DFT (PBEsol) predicts that PdIrBaO6 [P312, no. 149] has a ΘD (elastic) of 306.5 K.